First-principles data

Compound  Case  Theory  Remark  Result
amorphous mixed oxide of indium, gallium and zinc in the atomic proportions 2:1:2  In atom (neighbours O at 2.11, 2.19, 2.20, 2.20, 2.21 and 2.62 Å; nearest metal Zn at 3.09 Å; 4.89 Å from the defect) at an O vacancy (charge +1; the missing O was bonded to 2 In and 2 Zn; nearest metals In at 2.3 Å, In at 2.3 Å, Zn at 2.7 Å, Zn at 3.1 Å and In at 3.7 Å)  LAK on r2SCAN geometries  not checked against measurements; a learned potential made the glass; it may ionize in a larger cell; the isotropic part lacks core polarization; this form is never the stable one in HSE06  isotropic hyperfine parameter a for In-115 236 MHz; ¹¹⁵In hyperfine coupling tensor principal component (smallest in magnitude) 233 MHz; middle eigenvalue of the In-115 hyperfine matrix (ordered by magnitude) 234 MHz; largest-magnitude eigenvalue of the In-115 hyperfine matrix 242 MHz
amorphous InGaZnO4 of low density (4.75 g/cm³)  Zn atom (neighbours O at 1.85 and 1.96 Å; H at 1.55 Å; nearest metal In at 3.24 Å; 1.55 Å from the defect) at interstitial H (charge -1; as H on metal; nearest metals Zn at 1.6 Å, In at 2.5 Å, Zn at 2.7 Å, Zn at 3.0 Å and In at 3.1 Å)  LAK ΔSCF on r2SCAN geometries  not checked against measurements; a learned potential made the glass; usually not the lowest form at this charge; includes a lasting rearrangement of the glass; without the cell's charged background, about 0.2 eV higher per unit of positive charge  core-electron binding energy shift ΔCEBE of Zn 2p from the Zn mean in the defect-free film 0.70 eV
amorphous mixed oxide of indium, gallium and zinc in the atomic proportions 2:2:1  O atom (bonded to 3 Ga at 1.85 to 2.07 Å), pristine, quenched model 3  LAK on r2SCAN geometries  such values missed their lab check; a learned potential made the glass  ¹⁷O QCC (C_Q) 5.02 MHz
zircon-type ZrSiO4  Vac_Si center, charge -1, spin 1/2, about C1 symmetry, nucleus: Si with 4 O at 1.62 to 1.63 Å, 2.94 Å from the atom with the most spin  r2SCAN on HSE06 geometries  the state is in doubt  spin density integrated over the atom's Voronoi cell 0.000 electrons